First-principles data

- S_Ti in γ-TiAl(110) (Al termination, site depth 4.2 Å), indices given with respect to the four-atom unit cell: RPBE on rescaled rev-vdW-DF2 geometries (remark: the same calculation in rev-vdW-DF2 missed its lab check on pure metals) substitution energy (S taken from gaseous H2S minus H2, Ti returned to solid Ti) 0.68 eV
- Rh(110) slab with a single Hf-for-Rh substitution at 4.0 Å depth: RPBE on rescaled rev-vdW-DF2 geometries (remark: the same calculation in rev-vdW-DF2 missed its lab check on pure metals) substitution energy (Hf taken from solid Hf, Rh returned to solid Rh) -2.59 eV, segregation energy (from the like site 5.2 Å deep, negative if this site is favored) -0.14 eV
- substitutional Ge at the Sc site 2.6 Å below the Al/Sc-terminated Al3Sc(111) surface: r2SCAN+rVV10 on rescaled rev-vdW-DF2 geometries (remark: the same calculation in rev-vdW-DF2 missed its lab check on pure metals) substitution energy (Ge taken from solid Ge, Sc returned to solid Sc) 2.92 eV, segregation energy (from the like site 4.9 Å deep, negative if this site is favored) -0.46 eV
- stepped Mo(321) with one Mo atom at a depth of 2.3 Å replaced by Cu: r2SCAN+rVV10 on rescaled rev-vdW-DF2 geometries (remark: the same calculation in rev-vdW-DF2 missed its lab check on pure metals) substitution energy (Cu taken from solid Cu, Mo returned to solid Mo) 1.32 eV, segregation energy (from the like site 4.0 Å deep, negative if this site is favored) 0.14 eV
- Si-terminated CoSi2(111) surface with one Si atom at 6.1 Å depth replaced by F: BEEF-vdW on rescaled rev-vdW-DF2 geometries (remark: the same calculation in rev-vdW-DF2 missed its lab check on pure metals; the thin clean slab is slightly more stable with its upper planes slid) substitution energy (F taken from gaseous HF minus ½ H2, Si returned to solid Si) 2.78 eV
- one Ta atom replacing one Al atom 2.3 Å under the Al-terminated (001) face of theta-phase CuAl2: r2SCAN+rVV10 on rescaled rev-vdW-DF2 geometries (remark: the same calculation in rev-vdW-DF2 missed its lab check on pure metals) substitution energy (Ta taken from solid Ta, Al returned to solid Al) 0.53 eV, segregation energy (from the like site 4.7 Å deep, negative if this site is favored) 0.17 eV
- H in place of one Si atom 4.9 Å below the Ni/Si-terminated NiSi(111) surface, axes b < a < c, H sits at the side of the vacancy, whose formation is included: r2SCAN+rVV10 on rescaled rev-vdW-DF2 geometries (remark: the same calculation in rev-vdW-DF2 missed its lab check on pure metals) substitution energy (H taken from gaseous ½ H2, Si returned to solid Si) 1.62 eV
- one O-for-Si substitution 3.1 Å deep in C54-type TiSi2(111) with Si termination, off-site relaxation of O, indices for a cell with a < b < c: BEEF-vdW on rescaled rev-vdW-DF2 geometries (remark: the same calculation in rev-vdW-DF2 missed its lab check on pure metals; the clean surface is partly reconstructed) substitution energy (O taken from gaseous H2O minus H2, Si returned to solid Si) 1.56 eV, segregation energy (from the like site 4.4 Å deep, negative if this site is favored) -0.31 eV
- Ir(100) slab with a single Sb-for-Ir substitution at 1.8 Å depth: rev-vdW-DF2 (remark: this method missed its lab check on pure metals; the real surface reconstructs, unlike this one; metastable, as the impurity lies over 1 eV lower away from the site) substitution energy (Sb taken from gaseous SbH3 minus 3/2 H2, Ir returned to solid Ir) -0.19 eV, segregation energy (from the like site 3.8 Å deep, negative if this site is favored) -0.07 eV
- stepped Ru(10-15) with one Ru atom at a depth of 2.3 Å replaced by Pt: RPBE on rescaled rev-vdW-DF2 geometries (remark: the same calculation in rev-vdW-DF2 missed its lab check on pure metals) substitution energy (Pt taken from solid Pt, Ru returned to solid Ru) 0.20 eV, segregation energy (from the like site 3.9 Å deep, negative if this site is favored) 0.21 eV
- Ti in place of one Si atom 4.5 Å below the Si-terminated hexagonal MoSi2(10-11) surface: RPBE on rescaled rev-vdW-DF2 geometries (remark: the same calculation in rev-vdW-DF2 missed its lab check on pure metals) substitution energy (Ti taken from solid Ti, Si returned to solid Si) 0.57 eV
- H in place of one Ir atom 4.4 Å below the Al/Ir-terminated IrAl(110) surface, H sits at the side of the vacancy, whose formation is included: BEEF-vdW on rescaled rev-vdW-DF2 geometries (remark: the same calculation in rev-vdW-DF2 missed its lab check on pure metals) substitution energy (H taken from gaseous ½ H2, Ir returned to solid Ir) 2.20 eV
- substitutional As at the Si site 4.2 Å below the Ru/Si-terminated CsCl-type RuSi(110) surface: r2SCAN+rVV10 on rescaled rev-vdW-DF2 geometries (remark: the same calculation in rev-vdW-DF2 missed its lab check on pure metals) substitution energy (As taken from gaseous AsH3 minus 3/2 H2, Si returned to solid Si) 1.00 eV
- Ga in place of one Ru atom 4.3 Å below the Al-terminated RuAl(100) surface: BEEF-vdW on rescaled rev-vdW-DF2 geometries (remark: the same calculation in rev-vdW-DF2 missed its lab check on pure metals) substitution energy (Ga taken from gaseous GaH3 minus 3/2 H2, Ru returned to solid Ru) -0.86 eV
- S in place of one Ni atom 0.7 Å below the Si-terminated NiSi2(111) surface, S relaxes off the site: RPBE on rescaled rev-vdW-DF2 geometries (remark: the same calculation in rev-vdW-DF2 missed its lab check on pure metals) substitution energy (S taken from gaseous H2S minus H2, Ni returned to ferromagnetic solid Ni) 1.20 eV, segregation energy (from the like site 3.8 Å deep, negative if this site is favored) -2.97 eV
- P in place of one Al atom 4.1 Å below the Al/Co-terminated CoAl(110) surface: BEEF-vdW on rescaled rev-vdW-DF2 geometries (remark: the same calculation in rev-vdW-DF2 missed its lab check on pure metals) substitution energy (P taken from gaseous PH3 minus 3/2 H2, Al returned to solid Al) 0.44 eV
- Si-terminated NbSi2(10-12) surface with one Si atom at 4.1 Å depth replaced by Br: r2SCAN+rVV10 on rescaled rev-vdW-DF2 geometries (remark: the same calculation in rev-vdW-DF2 missed its lab check on pure metals) substitution energy (Br taken from gaseous HBr minus ½ H2, Si returned to solid Si) 3.00 eV
- Cu(110) slab with a single Ti-for-Cu substitution at 1.2 Å depth: rev-vdW-DF2 (remark: this method missed its lab check on pure metals) substitution energy (Ti taken from solid Ti, Cu returned to solid Cu) 0.13 eV, segregation energy (from the like site 3.7 Å deep, negative if this site is favored) -0.08 eV
- Br in place of one Ti atom 4.0 Å below the Al-terminated Al3Ti(110) surface, Br relaxes off the site: rev-vdW-DF2 (remark: this method missed its lab check on pure metals; a host atom moved far off its site) substitution energy (Br taken from gaseous HBr minus ½ H2, Ti returned to solid Ti) 2.85 eV
- S in place of one Al atom 2.4 Å below the Al(111) surface, S relaxes off the site: BEEF-vdW on rescaled rev-vdW-DF2 geometries (remark: the same calculation in rev-vdW-DF2 missed its lab check on pure metals) substitution energy (S taken from gaseous H2S minus H2, Al returned to solid Al) 0.34 eV, segregation energy (from the like site 4.7 Å deep, negative if this site is favored) -0.25 eV
- Pd(111) slab with a single P-for-Pd substitution at 2.3 Å depth, structural relaxation displaces phosphorus from the site: r2SCAN+rVV10 on rescaled rev-vdW-DF2 geometries (remark: the same calculation in rev-vdW-DF2 missed its lab check on pure metals) substitution energy (P taken from gaseous PH3 minus 3/2 H2, Pd returned to solid Pd) -1.53 eV, segregation energy (from the like site 4.5 Å deep, negative if this site is favored) -0.33 eV
- Al in place of one Si atom in the top plane of the Si-terminated tetragonal WSi2(112) surface: rev-vdW-DF2 (remark: this method missed its lab check on pure metals) substitution energy (Al taken from solid Al, Si returned to solid Si) -0.36 eV, segregation energy (from the like site 4.4 Å deep, negative if this site is favored) -0.53 eV
- W(100) slab with a single Ge-for-W substitution at 1.5 Å depth: rev-vdW-DF2 (remark: this method missed its lab check on pure metals) substitution energy (Ge taken from solid Ge, W returned to solid W) 1.13 eV, segregation energy (from the like site 4.6 Å deep, negative if this site is favored) -0.37 eV
- substitutional Sb at the Ni site 0.2 Å below the Al/Ni-terminated NiAl(110) surface, structural relaxation displaces antimony from the site: RPBE on rescaled rev-vdW-DF2 geometries (remark: the same calculation in rev-vdW-DF2 missed its lab check on pure metals) substitution energy (Sb taken from gaseous SbH3 minus 3/2 H2, Ni returned to ferromagnetic solid Ni) -0.92 eV, segregation energy (from the like site 4.2 Å deep, negative if this site is favored) -3.86 eV
- Si-terminated TaSi2(10-12) with one Si atom in the surface plane replaced by Pt: BEEF-vdW on rescaled rev-vdW-DF2 geometries (remark: the same calculation in rev-vdW-DF2 missed its lab check on pure metals) substitution energy (Pt taken from solid Pt, Si returned to solid Si) 0.60 eV, segregation energy (from the like site 4.2 Å deep, negative if this site is favored) -0.43 eV
- Ta(110) slab with a single Hf-for-Ta substitution at 2.2 Å depth: BEEF-vdW on rescaled rev-vdW-DF2 geometries (remark: the same calculation in rev-vdW-DF2 missed its lab check on pure metals) substitution energy (Hf taken from solid Hf, Ta returned to solid Ta) 0.39 eV, segregation energy (from the like site 4.6 Å deep, negative if this site is favored) -0.01 eV
- Pt(111) slab with a single S-for-Pt substitution at 2.3 Å depth, structural relaxation displaces sulfur from the site: rev-vdW-DF2 (remark: this method missed its lab check on pure metals) substitution energy (S taken from gaseous H2S minus H2, Pt returned to solid Pt) 0.47 eV, segregation energy (from the like site 4.6 Å deep, negative if this site is favored) -0.32 eV
- Sn in place of one Si atom 4.5 Å below the Si-terminated IrSi(011) surface, axes b < a < c: r2SCAN+rVV10 on rescaled rev-vdW-DF2 geometries (remark: the same calculation in rev-vdW-DF2 missed its lab check on pure metals; a whole plane shifted sideways, so it may depend on the slab's size) substitution energy (Sn taken from solid α-Sn, Si returned to solid Si) 1.61 eV
- Ga in place of one Rh atom 2.3 Å below the Al/Rh-terminated RhAl(110) surface: r2SCAN+rVV10 on rescaled rev-vdW-DF2 geometries (remark: the same calculation in rev-vdW-DF2 missed its lab check on pure metals) substitution energy (Ga taken from gaseous GaH3 minus 3/2 H2, Rh returned to solid Rh) 0.83 eV, segregation energy (from the like site 4.3 Å deep, negative if this site is favored) -0.80 eV
- Si-terminated ZrSi2(021) with one Si atom in the surface plane replaced by Cl, axes c < a < b, Cl relaxes off the site: r2SCAN+rVV10 on rescaled rev-vdW-DF2 geometries (remark: the same calculation in rev-vdW-DF2 missed its lab check on pure metals) substitution energy (Cl taken from gaseous HCl minus ½ H2, Si returned to solid Si) -1.98 eV, segregation energy (from the like site 5.6 Å deep, negative if this site is favored) -4.04 eV
- substitutional Li on the Ta site in amorphous Ta50Si20N30, averaged over the different sites: DFT (r2SCAN) (remark: not checked against measurements; a learned potential made the glass) substitution energy (against bulk Li and bulk Ta) 0.56 eV
- Nb(110) slab with a single C-for-Nb substitution at 4.6 Å depth, structural relaxation displaces carbon from the site: rev-vdW-DF2 (remark: this method missed its lab check on pure metals) substitution energy (C taken from gaseous CH4 minus 2 H2, Nb returned to solid Nb) 2.94 eV